Computed values

r²SCAN gives YbOsO3 (Cmcm) a states at Fermi level with spin-orbit coupling of 1.05 per eV per atom.